{"formula": "ZnSiN2", "sg": "P3m1", "case": "+2.25% shear strain between [11-20] and [1-100]", "xc": "PET-MAD-S 1.6 (machine-learned potential)", "energy relative to the unstrained cell [meV/atom]": 1.738, "shear stress [GPa]": 2.385}
{"formula": "monoclinic NiPd3Ge4", "sg": "Pm, no. 6", "case": "+2.4% biaxial strain in the (001) plane", "xc": "MACE-MPA-0 (machine-learned potential)", "energy relative to the unstrained cell [meV/atom]": 7.667, "mean in-plane stress, positive in tension [GPa]": 3.134}
{"formula": "cubic Ag2Cu3Se4", "sg": "P-43m, no. 215", "case": "+1.6% biaxial strain in the (001) plane, other dimensions held", "xc": "DFT (LDA)", "energy relative to the unstrained cell [meV/atom]": 5.214, "mean in-plane stress, positive in tension [GPa]": 2.358}
{"formula": "orthorhombic Li2GeO3", "sg": "Cmc2_1, no. 36", "case": "-1.6% biaxial strain in the (001) plane", "xc": "PET-MAD-S 1.6 (machine-learned potential)", "energy relative to the unstrained cell [meV/atom]": 2.654, "mean in-plane stress, positive in tension [GPa]": -2.617}
{"formula": "Co4GeSi3", "sg": "R3", "case": "-3% biaxial strain in the (10-10) plane", "xc": "PET-MAD-S 1.6 (machine-learned potential)", "energy relative to the unstrained cell [meV/atom]": 24.22, "mean in-plane stress, positive in tension [GPa]": -12.62}
{"formula": "monoclinic ZnSnAl4O8", "sg": "C2/m, no. 12", "case": "-0.75% biaxial strain in the (001) plane", "xc": "DFT (PBEsol)", "energy relative to the unstrained cell [meV/atom]": 1.160, "mean in-plane stress, positive in tension [GPa]": -2.131}
{"formula": "hcp Cu", "sg": "P63/mmc", "case": "+1.5% biaxial strain in the (10-10) plane", "xc": "MEAM (force field)", "energy relative to the unstrained cell [meV/atom]": 3.621, "mean in-plane stress, positive in tension [GPa]": 3.209}
{"formula": "ZnSiO3 ilmenite", "case": "+1.5% uniaxial strain along [1-100]", "xc": "rigid-ion Morse (force field)", "energy relative to the unstrained cell [meV/atom]": 1.238, "uniaxial stress, positive in tension [GPa]": 2.897}
{"formula": "rhombohedral ordered AlP0.5As0.5", "sg": "R3m, no. 160", "case": "-1% biaxial strain in the (0001) plane", "xc": "GFN1-xTB (tight binding)", "energy relative to the unstrained cell [meV/atom]": 1.970, "mean in-plane stress, positive in tension [GPa]": -1.497}
{"formula": "tetragonal HoCoCd2Ga3", "sg": "P-4m2, no. 115", "case": "-1.5% biaxial strain in the (001) plane", "xc": "MACE-MPA-0 (machine-learned potential)", "energy relative to the unstrained cell [meV/atom]": 3.422, "mean in-plane stress, positive in tension [GPa]": -1.930}
{"formula": "orthorhombic PbSnSSe", "sg": "Amm2, no. 38", "case": "-3% uniaxial strain along [100]", "xc": "rev-vdW-DF2", "energy relative to the unstrained cell [meV/atom]": 4.199, "uniaxial stress, positive in tension [GPa]": -1.678}
{"formula": "orthorhombic Zn5SSe3Te", "sg": "Imm2, no. 44", "case": "-0.8% biaxial strain in the (001) plane", "xc": "DFT (PBE)", "energy relative to the unstrained cell [meV/atom]": 0.713, "mean in-plane stress, positive in tension [GPa]": -0.605}
{"formula": "orthorhombic Ru4IrNi3", "sg": "Fmm2, no. 42", "case": "-3% biaxial strain in the (010) plane, other dimensions held", "xc": "PET-OMat-S (machine-learned potential)", "energy relative to the unstrained cell [meV/atom]": 48.11, "mean in-plane stress, positive in tension [GPa]": -21.78}
{"formula": "orthorhombic Ag5PS4Cl2", "sg": "Amm2, no. 38", "case": "+1% uniaxial strain along [001]", "xc": "DFT (PBEsol)", "energy relative to the unstrained cell [meV/atom]": 0.160, "uniaxial stress, positive in tension [GPa]": 0.262}
{"formula": "hexagonal HgS", "sg": "P6_3mc, no. 186", "case": "+3.38% shear strain between [11-20] and [1-100]", "xc": "LAK", "energy relative to the unstrained cell [meV/atom]": 1.177, "shear stress [GPa]": 0.465}
{"formula": "monoclinic Pb3Ti2SnO9", "sg": "Cm, no. 8", "case": "-2% uniaxial strain along [001]", "xc": "MACE-MPA-0 (machine-learned potential)", "energy relative to the unstrained cell [meV/atom]": 1.498, "uniaxial stress, positive in tension [GPa]": -1.673}